DFT results

mBEEF run on Pd5BiSe (P4/mmm), Ge substituting for Bi, 1 in 4 finished: density of states within about 0.4 eV of the Fermi level = 0.612 states/eV per atom